## Si(100)-(2×1), with one F on each dimer atom, etch step (*Ge)2(*SiF)SiF → the surface without it + SiF2(g) (SiF2 leaving, with its neighbour's F; Ge in place of two of the site's Si neighbours), 1.18 nm² cell
r²SCAN+rVV10 results
remark: this method missed its lab check on desorption; for the first to leave a perfect terrace
ΔE_rxn including desorption of the products: 4.57 eV

## cubic rhodium (#225), under a constant hydrostatic tension of 2 GPa, in shear on (111) along [11-2], other stresses relaxed, stress and strain counted from the hydrostatic state
RPBE results
remark: not checked against measurements
theoretical shear strength at the first true-stress peak: 10.9 GPa
critical engineering shear strain at the stress peak: 15.1 %

## wurtzite Al₀.₇₅Sc₀.₂₅N with Mg on 4.17% of the cation sites and O on 4.17% of the anion sites, stress-free, one quasi-random Al34Sc12Mg2N46O2 cell
HSE06 on r²SCAN+rVV10 geometries results
remark: this method missed its lab check
computed band gap E_g (counting any defect levels): 4.49 eV

## one He atom on free-standing monolayer 1H-WSe2 with two Se vacancies, one in each face and as close as they can be
transition-state theory on HSE06-D3(BJ) on r²SCAN+rVV10 geometries results
remark: not checked against measurements; bonds of the sheet break open; rough, by a factor of ten or more; no tunnelling
log10(k/s⁻¹) for crossing the permeation barrier, per pore, from the gas at 1 bar and 25 °C: -64.4
log10(k/s⁻¹) for crossing the permeation barrier, per pore, from the gas at 1 bar and 400 °C: -24.8

## aqueous conversion of [Ag(CN)(H2O)2] (distorted T-shaped, singlet, ligand bound by 1 C) to [Ag(CN)(H2O)] (linear, singlet, ligand bound by 1 C), balanced by liquid water; ligand, in any protonation state: cyanide
ωB97M-V/SMD//B3LYP-D4 with no outer waters results
remark: not checked against measurements
standard Gibbs energy change (ΔG°, 25 °C): -4.9 kJ/mol

## LiCu2Si (Fm-3m)
PBEsol + Boltzmann transport results
remark: the same calculation in r2SCAN missed its lab check
phonon contribution to the electrical resistivity at 295 K: 5.13 uOhm cm
phonon contribution to the electrical resistivity at 373 K: 6.70 uOhm cm
phonon contribution to the electrical resistivity at 673 K: 12.6 uOhm cm

## (100) 180° domain wall decorated with an oxygen vacancy in tetragonal BaTiO₃, with a and b clamped to SrTiO3, charge +2, defect at (0, 0.5, 0.5) of the non-polar parent's cell, one defect per 65 Å² of wall, wall moving held flat
PBEsol on r²SCAN+rVV10 geometries results
remark: not checked against measurements
DW migration barrier, defect-free, same wall area: 0.307 eV

## SiCl₄ adsorbed on the (110) facet of tetragonal-phase MoSi₂ terminated by molybdenum and silicon
detailed balance with unit sticking on RPBE//rev-vdW-DF2 results
remark: the same calculation in rev-vdW-DF2 missed its lab check on binding energies
log₁₀ of the desorption rate coefficient in s⁻¹ at 200 °C: 12.5
log₁₀ of the desorption rate coefficient in s⁻¹ at 300 °C: 13.0
log₁₀ of the desorption rate coefficient in s⁻¹ at 400 °C: 13.3

## gaseous Co(C10H20N3S2)3 (C10H20N3S2 has SMILES CCN(CC)C(=S)N=C([S-])N(CC)CC), from the crystal with space group P21/c, 4 formula units per primitive cell
rev-vdW-DF2 results
total dipole moment μ_tot: 3.55 D
mean bond length ⟨d(Co–S)⟩: 2.240 Å

## the aqueous reaction H2O2 + GeH2(SiH3)2 → GeH2(OOH)(SiH3) + SiH4, undissociated molecules at 1 mol/L in pure water, no explicit solvent
PBE0-D3(BJ)/SMD//B3LYP-D4 results
remark: checked against only a few measurements
reaction free energy at 25 °C: 19.2 kJ/mol

## amorphous InGaZnO4 of low density (4.75 g/cm³), O atom (bonded to 1 In and 2 Ga; 3.21 Å from the defect) at interstitial H (charge +1; as a hydroxyl; nearest metals In at 2.5 Å, In at 2.6 Å, In at 2.7 Å, Zn at 2.9 Å and Ga at 3.2 Å)
LAK on r²SCAN geometries results
remark: such values missed their lab check; a learned potential made the glass
¹⁷O QCC (C_Q): 4.81 MHz

## wurtzite CdS (P63mc), interstitial N, with the pure elements as reservoirs
hybrid DFT (HSE06) results
remark: a lower state may be missing; not checked against measurements
defect formation energy at mid-gap: 3.55 eV
energetically most favorable charge state, Fermi level halfway between VBM and CBM: 1 e
charge-state +2 formation energy (E_F at the VB maximum): 2.34 eV
charge-state +1 formation energy (E_F at the VB maximum): 2.44 eV
charge-state 0 formation energy (E_F at the VB maximum): 3.80 eV
charge-state -1 formation energy (E_F at the VB maximum): 5.91 eV